Calculated properties

Within PBEsol, GaAlAg2S4 (I-4, #82) is found to have a calculated band gap of 1.39 eV.
KBrF2 (R-3m, #166) was studied in HSE06, where its calculated band gap equals 4.36 eV.
Within HSE06+D3, C16H4F6P2Se2 (P-1, #2) is found to have a calculated band gap of 2.13 eV.
Cd4GeSiO8 (P2/m, #10) (+2.4% biaxial strain in the (010) plane) was studied in PBE0-1/3, where its calculated band gap equals 3.53 eV.